Task: estimate the r2SCAN result for the (111) facet of InVO4-V.
Answer: specific surface energy 0.84 J/m2

Q: What does r2SCAN give for the (100) facet of lautite (CuAsS)?
A: The specific surface energy is 0.46 J/m2.